- Mg17PtAl11 in Cm: DFT-r2SCAN energy of formation -0.11 eV per atom
- BaGaN in Cm: DFT-r2SCAN energy of formation -0.56 eV per atom
- K2PbIn2O6 in C2/m, monoclinic: DFT-r2SCAN energy of formation -1.62 eV per atom
- LaCuGa2Al in I-4m2: DFT-r2SCAN energy of formation -0.58 eV per atom
- K2NaScBi2 in Ibam, orthorhombic: r2SCAN+rVV10 energy of formation -0.70 eV per atom
- RbNiCrF6 in P312, trigonal: r2SCAN+U energy of formation -2.83 eV per atom
- HfFe4Rh in F-43m, cubic: DFT-r2SCAN energy of formation -0.22 eV per atom
- K4BaNp3O12 in Im-3m, cubic: r2SCAN+U energy of formation -2.80 eV per atom
- Sr2Pt3AuSi4 in P-4m2, tetragonal: DFT-r2SCAN energy of formation -0.86 eV per atom
- V2Mn in Cmcm, orthorhombic: DFT-r2SCAN energy of formation -0.14 eV per atom
- BiSn2Te3 in Immm: r2SCAN+rVV10 energy of formation -0.19 eV per atom
- Ba6AgZn5 in Cmmm, orthorhombic: DFT-r2SCAN energy of formation -0.17 eV per atom